Simulation summary

* Ca2PdF6 in Cmce, at 600 K: DFT (r2SCAN) 100 × F_cubic/F_harmonic at classical thermal displacements 28, 100 × τ_4ph⁻¹/τ_total⁻¹ for heat-carrying modes 12, Wigner coherence term as a percentage of total κL 28